Simulation summary

* tetragonal ScGaP₂O₈ (space group No. 81), +2% biaxial strain in the (001) plane, other dimensions held: PBEsol average nearest-neighbor distance 1.599 Å, shortest bond length from Sc to its first coordination sphere 1.954 Å, first-shell Sc bond distance (max.) 1.954 Å